Relaxed structures from a DFT study of interstitial C at the C core of the basal 90° Shockley partial in SiC (P63mc)

They can include metastable forms and reference structures, such as a clean host or a free molecule. Learned potentials proposed many of the starting structures, and made any amorphous part.

The defect in the dipole's cell (C449Si448, charge +1, net moment 1 μB), relaxed in r2SCAN:
897
Lattice="19.5304 -20.1947 -1.4829 17.7455 20.1947 1.5496 0 0 12.3107" pbc="T T T"
C 19.086 -17.973 -0.011
Si 20.879 -17.345 -0.002
C 20.971 -15.452 0.013
C 15.681 -15.428 -0.004
Si 17.454 -14.805 0.005
Si 22.761 -14.822 0.023
C 17.496 -12.913 0.021
C 22.808 -12.919 0.037
Si 15.734 -12.283 0.018
Si 21.036 -12.287 0.032
C 10.428 -10.409 0.026
C 15.739 -10.405 0.031
C 21.052 -10.393 0.043
Si 13.967 -9.79 0.032
Si 19.273 -9.766 0.04
C 8.653 -7.936 0.02
C 13.953 -7.914 0.046
Si 10.425 -7.348 0.041
Si 15.712 -7.28 0.047
C 31.81 -5.321 0.033
Si 12.189 -4.884 0.048
Si 6.935 -4.833 0.02
Si 28.18 -4.577 0.037
C 6.999 -2.952 0.013
C 12.195 -3.049 0.049
C 33.728 -2.816 0.007
C 28.169 -2.603 0.002
Si 5.3 -2.245 -0.031
Si 31.96 -2.153 -0.014
Si 13.583 0.235 0.049
Si 26.379 -12.308 0.055
C 26.396 -10.395 0.057
Si 24.617 -9.746 0.053
C 19.257 -7.87 0.051
C 24.617 -7.831 0.063
C 29.971 -7.829 0.053
Si 21.029 -7.234 0.059
Si 26.4 -7.178 0.066
C 10.43 -5.49 0.064
C 15.673 -5.401 0.059
C 20.98 -5.343 0.074
C 26.386 -5.258 0.077
Si 17.42 -4.745 0.066
Si 22.748 -4.695 0.085
C 17.323 -2.853 0.078
C 22.634 -2.801 0.111
Si 15.545 -2.251 0.072
Si 20.811 -2.191 0.098
Si 26.229 -2.075 0.126
C 15.359 -0.361 0.072
C 20.591 -0.307 0.115
Si 18.79 0.317 0.094
Si 10.516 -2.38 0.183
Si 24.051 0.371 0.182
C 25.843 -0.22 0.292
C 11.021 -0.549 0.636
C 29.614 -0.196 1.305
C 12.544 -0.527 1.396
C 8.079 -0.406 1.401
Si 31.402 0.384 1.432
Si 18.229 -17.335 1.528
C 18.319 -15.445 1.543
Si 14.826 -14.78 1.536
C 4.412 -2.872 1.505
C 30.995 -2.762 1.537
Si 7.891 -2.308 1.521
Si 2.683 -2.215 1.496
Si 34.658 -2.189 1.542
Si 29.206 -2.052 1.503
C 2.858 -0.317 1.468
C 34.863 -0.295 1.505
Si 4.646 0.304 1.462
Si 36.66 0.33 1.527
C 4.891 2.192 1.486
C 31.577 2.273 1.505
Si 6.722 2.802 1.505
Si 33.349 2.879 1.524
Si 28.161 3.023 1.526
C 6.793 4.695 1.524
C 28.173 4.872 1.543
Si 29.943 5.451 1.543
C 12.202 9.769 1.549
Si 10.426 10.435 1.544
C 15.797 12.304 1.536
C 21.103 12.29 1.548
Si 17.581 12.928 1.538
Si 12.239 12.97 1.531
C 17.64 14.821 1.523
C 22.911 14.778 1.543
Si 14.094 15.481 1.514
Si 19.428 15.451 1.526
C 19.542 17.349 1.504
Si 17.794 17.992 1.495
C 23.638 -15.463 1.564
Si 20.099 -14.813 1.553
C 14.853 -12.897 1.554
C 20.147 -12.915 1.567
C 25.479 -12.936 1.592
Si 13.088 -12.274 1.554
Si 18.379 -12.288 1.563
Si 23.703 -12.289 1.581
C 13.087 -10.407 1.568
C 18.39 -10.4 1.576
C 23.723 -10.387 1.589
Si 11.313 -9.803 1.568
Si 16.617 -9.775 1.574
Si 21.941 -9.755 1.585
Si 27.289 -9.746 1.598
C 11.306 -7.938 1.578
C 16.598 -7.887 1.587
C 21.932 -7.853 1.596
C 27.296 -7.82 1.602
Si 7.775 -7.333 1.556
Si 13.067 -7.316 1.59
Si 18.362 -7.252 1.593
Si 23.71 -7.21 1.603
Si 29.079 -7.173 1.591
C 7.795 -5.469 1.551
C 13.043 -5.447 1.607
C 18.311 -5.365 1.607
C 23.672 -5.312 1.619
C 29.092 -5.239 1.578
Si 9.554 -4.87 1.596
Si 14.787 -4.791 1.6
Si 20.069 -4.719 1.615
Si 30.922 -4.663 1.568
Si 25.451 -4.646 1.626
C 9.58 -3.005 1.636
C 14.713 -2.908 1.607
C 19.954 -2.826 1.634
Si 12.946 -2.358 1.583
Si 18.151 -2.211 1.625
C 17.939 -0.325 1.635
Si 16.129 0.293 1.624
C 10.32 2.079 1.643
C 15.936 2.184 1.606
C 21.251 2.229 1.626
C 26.425 2.393 1.633
Si 12.221 2.69 1.596
Si 17.701 2.83 1.609
Si 22.988 2.88 1.633
C 12.194 4.62 1.575
C 17.609 4.718 1.593
C 22.919 4.765 1.604
Si 8.604 5.298 1.563
Si 13.994 5.3 1.58
Si 19.376 5.363 1.596
Si 24.662 5.437 1.594
C 8.626 7.222 1.554
C 13.977 7.216 1.567
C 19.335 7.256 1.58
C 24.642 7.309 1.579
C 29.95 7.321 1.562
Si 12.195 7.855 1.561
Si 17.553 7.873 1.573
Si 22.868 7.902 1.58
Si 28.177 7.926 1.565
C 17.547 9.765 1.559
C 22.858 9.777 1.569
Si 15.773 10.401 1.552
Si 21.089 10.401 1.563
Si 26.398 10.391 1.573
Si 22.874 12.897 1.554
C 25.358 -2.746 1.661
Si 23.498 -2.157 1.656
C 23.227 -0.278 1.706
Si 21.43 0.338 1.659
Si 9.825 0.22 1.803
Si 26.623 0.547 1.874
Si 28.827 0.549 2.808
Si 7.25 0.239 2.942
C 7.004 -2.958 3.043
Si 5.301 -2.254 3.039
C 5.47 -0.352 2.994
C 32.227 -0.266 2.986
Si 2.022 0.322 3.015
Si 34.021 0.346 3.038
C 2.212 2.213 3.022
C 29.001 2.396 3.044
Si 4.018 2.838 3.031
C 16.885 17.359 3.039
C 19.084 -17.972 3.069
Si 20.876 -17.343 3.079
C 20.97 -15.45 3.092
C 15.681 -15.427 3.073
Si 17.453 -14.805 3.083
Si 22.759 -14.82 3.103
C 17.495 -12.912 3.099
C 22.807 -12.918 3.116
Si 15.733 -12.282 3.096
Si 21.035 -12.286 3.11
Si 26.379 -12.305 3.136
C 10.428 -10.409 3.104
C 15.737 -10.404 3.109
C 21.052 -10.393 3.121
C 26.396 -10.393 3.135
Si 13.966 -9.788 3.11
Si 19.273 -9.765 3.118
Si 24.617 -9.745 3.131
C 8.652 -7.938 3.097
C 13.951 -7.912 3.125
C 19.258 -7.87 3.129
C 24.617 -7.83 3.14
C 29.971 -7.829 3.131
Si 10.423 -7.341 3.114
Si 15.708 -7.275 3.129
Si 21.029 -7.234 3.137
Si 26.401 -7.178 3.143
C 10.414 -5.48 3.132
C 15.663 -5.393 3.143
C 31.81 -5.321 3.111
Si 6.935 -4.834 3.074
Si 12.149 -4.817 3.137
Si 17.409 -4.738 3.145
Si 28.181 -4.577 3.114
C 12.091 -2.916 3.146
C 33.728 -2.816 3.085
C 28.17 -2.603 3.079
Si 15.495 -2.239 3.149
Si 31.96 -2.153 3.064
C 15.185 -0.358 3.119
Si 13.282 0.23 3.092
C 7.591 2.128 3.053
C 13.187 2.125 3.123
C 18.608 2.21 3.149
C 34.193 2.236 3.063
Si 14.988 2.787 3.127
Si 30.759 2.943 3.051
C 9.491 4.643 3.128
C 14.913 4.683 3.121
C 20.273 4.738 3.138
C 25.542 4.838 3.134
C 30.806 4.816 3.078
Si 5.908 5.349 3.065
Si 11.299 5.282 3.115
Si 16.696 5.338 3.124
Si 22.029 5.385 3.139
Si 27.297 5.471 3.092
C 11.301 7.207 3.1
C 16.661 7.239 3.112
C 21.994 7.273 3.121
C 27.292 7.333 3.102
Si 9.523 7.864 3.095
Si 14.875 7.859 3.103
Si 20.217 7.884 3.116
Si 25.519 7.92 3.115
C 9.533 9.785 3.085
C 14.877 9.761 3.09
C 20.207 9.769 3.102
C 25.512 9.784 3.112
Si 13.101 10.41 3.085
Si 18.436 10.4 3.095
Si 23.74 10.396 3.107
C 13.124 12.322 3.072
C 18.456 12.297 3.08
C 23.746 12.274 3.096
Si 14.916 12.939 3.071
Si 20.231 12.918 3.084
C 14.971 14.836 3.056
C 20.283 14.808 3.07
Si 22.06 15.425 3.076
Si 16.771 15.461 3.058
C 20.98 -5.343 3.151
C 26.387 -5.257 3.155
Si 22.748 -4.694 3.162
C 17.293 -2.844 3.157
C 22.633 -2.8 3.189
Si 10.314 -2.363 3.23
Si 20.81 -2.189 3.175
Si 26.23 -2.075 3.203
C 20.589 -0.305 3.191
Si 18.786 0.318 3.166
C 23.866 2.263 3.179
Si 9.461 2.729 3.166
Si 20.359 2.851 3.158
Si 25.567 2.975 3.17
Si 24.053 0.371 3.259
C 25.845 -0.219 3.37
C 9.731 -0.544 3.571
C 8.213 -0.551 4.291
C 29.614 -0.196 4.383
Si 4.674 0.302 4.545
Si 31.402 0.384 4.51
Si 18.227 -17.334 4.607
C 23.638 -15.463 4.643
C 18.317 -15.443 4.621
Si 14.825 -14.779 4.614
Si 20.097 -14.811 4.631
C 14.852 -12.897 4.632
C 20.145 -12.914 4.645
Si 13.087 -12.274 4.631
Si 18.378 -12.287 4.641
C 13.086 -10.407 4.644
Si 11.313 -9.801 4.643
Si 7.769 -7.338 4.631
C 7.784 -5.476 4.624
Si 30.922 -4.663 4.646
C 4.423 -2.876 4.584
C 30.994 -2.762 4.615
Si 7.869 -2.387 4.581
Si 2.691 -2.215 4.576
Si 34.657 -2.189 4.621
Si 29.206 -2.052 4.58
C 2.874 -0.318 4.555
C 34.861 -0.295 4.586
Si 36.656 0.331 4.61
C 4.892 2.193 4.572
C 31.577 2.273 4.583
Si 6.725 2.795 4.588
Si 33.349 2.879 4.602
Si 28.161 3.023 4.604
C 6.794 4.694 4.609
C 28.173 4.872 4.62
Si 29.943 5.451 4.621
C 8.625 7.227 4.638
C 13.985 7.228 4.646
C 29.95 7.321 4.639
Si 12.198 7.857 4.637
Si 17.554 7.874 4.648
Si 28.178 7.925 4.643
C 12.203 9.77 4.626
C 17.547 9.766 4.634
C 22.857 9.775 4.646
Si 10.427 10.436 4.622
Si 15.772 10.4 4.627
Si 21.088 10.4 4.639
C 15.797 12.303 4.613
C 21.101 12.288 4.625
Si 17.58 12.927 4.615
Si 22.873 12.895 4.631
Si 12.24 12.97 4.609
C 17.638 14.821 4.601
C 22.91 14.774 4.618
Si 19.426 15.449 4.606
Si 14.094 15.481 4.591
C 19.537 17.347 4.589
Si 17.791 17.992 4.578
C 17.972 19.888 4.556
C 25.478 -12.936 4.67
Si 23.703 -12.289 4.66
C 18.389 -10.4 4.653
C 23.723 -10.387 4.667
Si 16.616 -9.774 4.651
Si 21.941 -9.755 4.663
Si 27.289 -9.745 4.676
C 11.304 -7.935 4.652
C 16.598 -7.886 4.663
C 21.933 -7.853 4.674
C 27.296 -7.819 4.68
Si 13.061 -7.302 4.659
Si 18.362 -7.251 4.668
Si 23.711 -7.21 4.681
Si 29.079 -7.172 4.669
C 13.028 -5.424 4.673
C 18.31 -5.363 4.68
C 23.673 -5.312 4.696
C 29.093 -5.238 4.656
Si 9.549 -4.9 4.683
Si 14.767 -4.764 4.677
Si 20.067 -4.718 4.69
Si 25.451 -4.646 4.703
C 9.559 -3.064 4.745
C 14.662 -2.869 4.69
C 19.949 -2.824 4.706
C 25.359 -2.746 4.738
Si 12.875 -2.27 4.701
Si 18.143 -2.208 4.692
Si 23.498 -2.156 4.732
C 12.534 -0.389 4.731
C 17.914 -0.322 4.685
Si 16.087 0.295 4.663
Si 21.431 0.339 4.732
C 10.477 2.103 4.718
C 15.923 2.188 4.666
C 21.251 2.23 4.701
C 26.426 2.393 4.711
Si 12.282 2.759 4.678
Si 17.694 2.829 4.677
Si 22.988 2.88 4.71
C 12.225 4.66 4.655
C 17.607 4.718 4.667
C 22.919 4.765 4.681
Si 8.604 5.303 4.654
Si 14.011 5.32 4.657
Si 19.375 5.362 4.671
Si 24.662 5.437 4.671
C 19.335 7.256 4.656
C 24.642 7.309 4.657
Si 22.868 7.9 4.657
Si 26.399 10.39 4.65
C 23.227 -0.278 4.782
Si 10.665 0.212 4.931
Si 26.623 0.548 4.952
Si 7.466 0.217 5.922
Si 28.827 0.55 5.885
C 5.595 -0.353 6.032
C 19.083 -17.971 6.146
C 7.011 -2.97 6.137
Si 5.324 -2.25 6.11
Si 31.96 -2.153 6.142
C 32.225 -0.266 6.065
Si 2.032 0.324 6.091
Si 34.019 0.346 6.117
C 7.663 2.116 6.103
C 2.213 2.215 6.102
C 34.191 2.236 6.141
C 29.001 2.396 6.122
Si 4.02 2.839 6.106
Si 30.759 2.943 6.129
Si 5.909 5.349 6.142
Si 14.916 12.939 6.149
C 14.971 14.836 6.134
C 20.285 14.807 6.148
Si 16.771 15.461 6.137
C 16.883 17.359 6.12
Si 20.875 -17.341 6.155
C 15.68 -15.427 6.151
C 20.968 -15.449 6.169
Si 17.453 -14.804 6.161
Si 22.758 -14.819 6.179
C 17.494 -12.911 6.177
C 22.806 -12.918 6.194
Si 15.732 -12.281 6.174
Si 21.034 -12.286 6.188
Si 26.382 -12.308 6.212
C 10.429 -10.407 6.181
C 15.736 -10.403 6.186
C 21.051 -10.392 6.198
C 26.398 -10.394 6.213
Si 13.965 -9.786 6.184
Si 19.273 -9.765 6.195
Si 24.618 -9.746 6.209
C 8.651 -7.939 6.174
C 13.949 -7.907 6.193
C 19.258 -7.869 6.205
C 24.618 -7.831 6.218
C 29.972 -7.827 6.209
Si 10.425 -7.351 6.195
Si 15.707 -7.27 6.2
Si 21.029 -7.234 6.213
Si 26.401 -7.177 6.221
C 10.421 -5.499 6.216
C 15.662 -5.386 6.21
C 20.98 -5.343 6.226
C 26.387 -5.257 6.232
C 31.81 -5.321 6.189
Si 6.937 -4.845 6.156
Si 12.154 -4.825 6.218
Si 17.411 -4.737 6.218
Si 22.748 -4.694 6.238
Si 28.181 -4.577 6.192
C 12.099 -2.937 6.245
C 17.301 -2.844 6.229
C 33.727 -2.816 6.164
C 28.17 -2.603 6.157
Si 15.511 -2.231 6.22
Si 20.81 -2.189 6.247
C 15.284 -0.344 6.216
Si 13.475 0.274 6.216
Si 18.78 0.319 6.228
C 13.246 2.165 6.214
C 18.604 2.211 6.22
Si 9.534 2.703 6.226
Si 15.023 2.814 6.21
Si 20.357 2.851 6.232
Si 25.567 2.975 6.247
C 9.517 4.63 6.2
C 14.933 4.704 6.199
C 20.273 4.738 6.214
C 25.542 4.837 6.211
C 30.805 4.816 6.155
Si 11.315 5.295 6.193
Si 16.709 5.35 6.202
Si 22.029 5.385 6.215
Si 27.297 5.471 6.17
C 11.305 7.215 6.179
C 16.669 7.247 6.19
C 21.994 7.272 6.199
C 27.292 7.333 6.18
Si 9.525 7.868 6.174
Si 14.882 7.868 6.181
Si 20.218 7.884 6.193
Si 25.518 7.92 6.193
C 9.534 9.788 6.163
C 14.879 9.766 6.168
C 20.206 9.769 6.18
C 25.512 9.783 6.19
Si 13.102 10.411 6.163
Si 18.436 10.401 6.172
Si 23.738 10.393 6.184
C 13.124 12.323 6.15
C 18.456 12.297 6.157
C 23.742 12.269 6.173
Si 20.232 12.918 6.161
Si 22.064 15.422 6.153
C 22.633 -2.8 6.264
Si 10.337 -2.397 6.308
Si 26.23 -2.075 6.281
C 20.585 -0.305 6.258
Si 24.052 0.372 6.336
C 23.865 2.263 6.256
C 25.844 -0.219 6.447
C 9.915 -0.559 6.634
C 8.321 -0.538 7.363
C 29.613 -0.196 7.461
Si 2.702 -2.214 7.649
C 2.912 -0.317 7.617
Si 4.731 0.302 7.582
Si 31.4 0.384 7.588
C 4.916 2.191 7.635
Si 6.751 2.79 7.636
C 17.978 19.889 7.635
Si 18.227 -17.334 7.683
C 23.641 -15.466 7.714
C 18.317 -15.443 7.699
Si 14.825 -14.779 7.692
Si 20.097 -14.811 7.708
C 14.852 -12.897 7.709
C 20.145 -12.914 7.723
C 25.479 -12.939 7.743
Si 13.088 -12.274 7.708
Si 18.378 -12.287 7.719
Si 23.704 -12.29 7.735
C 13.087 -10.407 7.72
C 18.39 -10.399 7.73
C 23.723 -10.388 7.744
Si 11.314 -9.802 7.724
Si 16.616 -9.774 7.727
Si 21.941 -9.755 7.74
C 11.306 -7.936 7.736
C 16.599 -7.886 7.736
Si 7.771 -7.341 7.71
Si 13.068 -7.312 7.734
Si 18.363 -7.251 7.744
Si 29.079 -7.172 7.746
C 7.789 -5.479 7.706
C 13.044 -5.44 7.744
C 29.092 -5.238 7.734
Si 30.922 -4.663 7.724
C 4.435 -2.87 7.658
C 30.994 -2.762 7.693
Si 7.907 -2.378 7.655
Si 34.658 -2.189 7.698
Si 29.205 -2.052 7.658
C 34.861 -0.295 7.663
Si 16.157 0.303 7.748
Si 36.657 0.332 7.685
C 31.576 2.273 7.661
Si 33.348 2.88 7.68
Si 28.16 3.023 7.682
C 6.806 4.688 7.676
C 12.242 4.676 7.736
C 17.616 4.724 7.746
C 28.173 4.872 7.698
Si 8.619 5.29 7.724
Si 14.026 5.333 7.736
Si 19.38 5.366 7.75
Si 24.661 5.437 7.749
Si 29.942 5.451 7.699
C 8.63 7.219 7.714
C 13.991 7.237 7.724
C 19.339 7.259 7.735
C 24.642 7.309 7.735
C 29.95 7.321 7.717
Si 12.202 7.862 7.716
Si 17.558 7.878 7.727
Si 22.868 7.9 7.736
Si 28.178 7.927 7.72
C 12.204 9.773 7.704
C 17.549 9.769 7.713
C 22.857 9.774 7.725
Si 10.428 10.438 7.7
Si 15.774 10.403 7.706
Si 21.088 10.399 7.717
Si 26.398 10.389 7.728
C 15.798 12.305 7.691
C 21.101 12.287 7.703
Si 17.582 12.928 7.693
Si 22.872 12.892 7.708
Si 12.24 12.971 7.687
C 17.64 14.821 7.68
C 22.911 14.77 7.697
Si 19.429 15.449 7.683
Si 14.094 15.481 7.67
C 19.543 17.347 7.667
Si 17.795 17.992 7.656
Si 27.29 -9.745 7.753
C 21.932 -7.853 7.751
C 27.296 -7.819 7.757
Si 23.71 -7.21 7.758
C 18.313 -5.364 7.754
C 23.672 -5.312 7.773
Si 9.557 -4.915 7.761
Si 14.781 -4.77 7.752
Si 20.071 -4.719 7.766
Si 25.451 -4.646 7.781
C 9.58 -3.08 7.827
C 14.698 -2.877 7.763
C 19.958 -2.826 7.782
C 25.358 -2.746 7.816
Si 12.929 -2.28 7.769
Si 18.158 -2.209 7.766
Si 23.497 -2.156 7.808
C 12.706 -0.387 7.781
C 17.955 -0.323 7.766
Si 21.427 0.338 7.806
C 10.54 2.089 7.795
C 15.947 2.196 7.75
C 21.248 2.23 7.777
C 26.425 2.393 7.789
Si 12.33 2.785 7.76
Si 17.709 2.836 7.758
Si 22.986 2.88 7.787
C 22.919 4.765 7.759
C 23.225 -0.278 7.857
Si 10.926 0.221 7.932
Si 26.622 0.547 8.031
Si 7.433 0.275 8.977
Si 28.826 0.549 8.964
C 5.601 -0.354 9.107
C 32.225 -0.266 9.142
C 19.086 -17.972 9.22
Si 20.879 -17.343 9.228
C 20.971 -15.451 9.245
C 15.681 -15.427 9.229
Si 17.453 -14.805 9.239
Si 6.946 -4.836 9.233
C 7.033 -2.947 9.215
C 33.727 -2.816 9.241
C 28.169 -2.603 9.235
Si 5.33 -2.252 9.187
Si 31.959 -2.153 9.219
Si 2.044 0.324 9.155
Si 34.019 0.347 9.193
C 7.662 2.133 9.18
C 2.218 2.214 9.171
C 34.191 2.237 9.218
C 29.001 2.396 9.2
Si 4.026 2.834 9.173
Si 30.759 2.943 9.207
C 30.805 4.816 9.233
Si 5.912 5.345 9.212
Si 27.296 5.471 9.247
Si 9.526 7.868 9.249
C 9.535 9.788 9.24
C 14.88 9.769 9.247
Si 13.102 10.412 9.242
C 13.124 12.324 9.228
C 18.457 12.298 9.236
Si 14.917 12.94 9.228
Si 20.234 12.919 9.239
C 14.972 14.836 9.212
C 20.29 14.809 9.226
Si 22.069 15.426 9.229
Si 16.772 15.461 9.214
C 16.884 17.359 9.196
Si 22.761 -14.822 9.254
C 17.496 -12.913 9.254
C 22.808 -12.919 9.27
Si 15.734 -12.283 9.251
Si 21.035 -12.287 9.265
Si 26.381 -12.309 9.286
C 10.428 -10.408 9.259
C 15.739 -10.406 9.263
C 21.052 -10.393 9.276
C 26.396 -10.395 9.289
Si 13.968 -9.791 9.26
Si 19.273 -9.765 9.272
Si 24.617 -9.746 9.286
C 8.653 -7.933 9.256
C 13.955 -7.917 9.268
C 19.258 -7.87 9.282
C 24.617 -7.831 9.296
C 29.972 -7.828 9.286
Si 10.428 -7.346 9.28
Si 15.712 -7.276 9.276
Si 21.029 -7.234 9.291
Si 26.4 -7.177 9.299
C 10.43 -5.484 9.306
C 15.673 -5.394 9.285
C 20.98 -5.343 9.304
C 26.386 -5.257 9.31
C 31.81 -5.321 9.266
Si 12.185 -4.854 9.291
Si 17.42 -4.741 9.295
Si 22.748 -4.695 9.316
Si 28.18 -4.577 9.27
C 12.167 -2.979 9.31
C 17.323 -2.849 9.305
C 22.635 -2.801 9.342
Si 15.544 -2.236 9.296
Si 20.814 -2.19 9.326
C 15.353 -0.347 9.293
C 20.595 -0.306 9.34
Si 13.567 0.274 9.286
Si 18.798 0.319 9.313
C 13.271 2.165 9.299
C 18.609 2.211 9.304
C 23.864 2.262 9.333
Si 9.562 2.676 9.302
Si 15.043 2.82 9.293
Si 20.36 2.852 9.313
Si 25.566 2.975 9.325
C 9.528 4.615 9.275
C 14.941 4.709 9.279
C 20.275 4.739 9.294
C 25.541 4.837 9.289
Si 11.32 5.296 9.271
Si 16.715 5.353 9.282
Si 22.03 5.386 9.295
C 11.306 7.216 9.257
C 16.671 7.25 9.268
C 21.995 7.273 9.278
C 27.292 7.333 9.257
Si 14.885 7.871 9.261
Si 20.219 7.885 9.273
Si 25.519 7.92 9.271
C 20.207 9.77 9.259
C 25.512 9.785 9.269
Si 18.436 10.402 9.251
Si 23.738 10.394 9.263
C 23.743 12.27 9.252
Si 10.426 -2.468 9.358
Si 26.229 -2.075 9.359
Si 24.049 0.371 9.413
C 10.329 -0.584 9.536
C 25.841 -0.22 9.525
C 9.17 -0.166 10.12
C 29.613 -0.196 10.539
C 4.433 -2.865 10.733
Si 2.698 -2.213 10.722
Si 29.205 -2.052 10.736
C 8.011 -0.542 10.719
C 2.899 -0.317 10.687
C 34.863 -0.295 10.737
Si 4.709 0.303 10.673
Si 31.401 0.384 10.666
C 4.906 2.189 10.707
C 31.576 2.273 10.739
Si 6.734 2.793 10.716
C 6.801 4.69 10.747
Si 14.094 15.481 10.747
C 19.545 17.349 10.739
Si 17.797 17.993 10.73
C 17.986 19.889 10.704
Si 18.229 -17.335 10.76
C 23.641 -15.467 10.792
C 18.319 -15.444 10.776
Si 14.826 -14.78 10.77
Si 20.099 -14.813 10.785
C 14.853 -12.897 10.787
C 20.147 -12.915 10.8
C 25.479 -12.939 10.821
Si 13.088 -12.274 10.786
Si 18.379 -12.288 10.796
Si 23.704 -12.291 10.813
C 13.088 -10.408 10.799
C 18.39 -10.4 10.808
C 23.723 -10.388 10.822
Si 11.314 -9.805 10.801
Si 16.617 -9.776 10.805
Si 21.941 -9.755 10.818
Si 27.289 -9.746 10.831
C 11.309 -7.94 10.814
C 16.599 -7.889 10.816
C 21.932 -7.853 10.829
C 27.296 -7.82 10.835
Si 7.778 -7.324 10.791
Si 13.075 -7.328 10.811
Si 18.363 -7.253 10.823
Si 23.71 -7.21 10.836
Si 29.079 -7.172 10.824
C 13.061 -5.467 10.819
C 7.8 -5.447 10.791
C 18.315 -5.366 10.835
C 29.092 -5.239 10.811
Si 14.795 -4.786 10.829
Si 20.072 -4.72 10.846
Si 30.922 -4.663 10.802
C 14.733 -2.895 10.836
C 30.994 -2.762 10.77
Si 7.868 -2.432 10.793
Si 12.974 -2.318 10.842
Si 18.164 -2.212 10.85
Si 34.658 -2.189 10.774
C 12.824 -0.417 10.819
Si 16.176 0.298 10.838
Si 36.66 0.331 10.757
C 15.947 2.19 10.84
Si 12.342 2.788 10.84
Si 17.71 2.834 10.842
Si 33.348 2.879 10.757
Si 28.16 3.023 10.759
C 12.243 4.676 10.814
C 17.614 4.723 10.827
C 22.919 4.765 10.838
C 28.173 4.872 10.776
Si 8.611 5.295 10.789
Si 14.026 5.332 10.814
Si 19.38 5.365 10.829
Si 24.661 5.437 10.827
Si 29.942 5.451 10.776
C 8.627 7.222 10.784
C 13.99 7.235 10.8
C 19.338 7.258 10.814
C 24.642 7.309 10.813
C 29.95 7.321 10.794
Si 12.201 7.859 10.795
Si 17.556 7.877 10.807
Si 22.868 7.901 10.815
Si 28.177 7.926 10.798
C 12.203 9.772 10.782
C 17.549 9.768 10.793
C 22.858 9.776 10.804
Si 10.427 10.437 10.778
Si 15.774 10.402 10.786
Si 21.089 10.401 10.796
Si 26.399 10.392 10.808
C 15.798 12.305 10.77
C 21.104 12.291 10.782
Si 17.582 12.928 10.771
Si 22.876 12.897 10.787
Si 12.24 12.971 10.765
C 17.641 14.821 10.757
C 22.918 14.78 10.775
Si 19.43 15.451 10.759
C 23.672 -5.312 10.852
Si 9.572 -4.869 10.853
Si 25.45 -4.646 10.859
C 9.611 -2.979 10.923
C 19.962 -2.828 10.863
C 25.357 -2.746 10.894
Si 23.497 -2.157 10.888
C 17.968 -0.326 10.854
C 23.225 -0.279 10.938
Si 21.428 0.337 10.89
C 10.553 2.084 10.898
C 21.249 2.229 10.858
C 26.425 2.393 10.866
Si 22.987 2.879 10.866
Si 26.621 0.547 11.107
Si 11.114 0.245 11.156
Si 28.826 0.549 12.041
C 5.494 -0.345 12.232
C 32.227 -0.266 12.219
Si 2.033 0.322 12.232
Si 7.268 0.287 12.24
C 2.216 2.213 12.248
Si 34.021 0.346 12.27
C 7.615 2.147 12.255
C 34.193 2.236 12.295
C 29.001 2.396 12.277
Si 4.022 2.834 12.254
Si 30.759 2.943 12.284
C 9.502 4.635 12.337
C 30.805 4.816 12.311
Si 5.911 5.345 12.289
Si 11.304 5.287 12.346
Si 27.297 5.471 12.325
C 11.302 7.21 12.334
C 16.666 7.244 12.346
C 27.292 7.333 12.335
Si 9.523 7.865 12.325
Si 14.878 7.863 12.341
Si 25.519 7.921 12.348
C 9.534 9.785 12.317
C 14.878 9.763 12.327
C 20.207 9.77 12.336
C 25.513 9.785 12.346
Si 13.102 10.41 12.32
Si 18.436 10.401 12.329
Si 23.742 10.399 12.34
C 13.124 12.322 12.306
C 18.458 12.298 12.314
C 23.749 12.28 12.33
Si 14.917 12.939 12.305
Si 20.234 12.92 12.317
C 14.972 14.836 12.289
C 20.29 14.811 12.303
Si 22.069 15.429 12.307
Si 16.772 15.461 12.291
C 16.885 17.359 12.271
C 13.242 2.125 12.384
C 18.608 2.209 12.386
C 23.865 2.262 12.412
Si 9.491 2.716 12.365
Si 15.022 2.805 12.379
Si 20.36 2.851 12.393
Si 25.567 2.975 12.403
C 14.927 4.694 12.358
C 20.274 4.738 12.373
C 25.542 4.837 12.367
Si 16.705 5.346 12.362
Si 22.029 5.385 12.373
C 21.995 7.273 12.355
Si 20.218 7.885 12.351
C 17.979 19.889 13.779
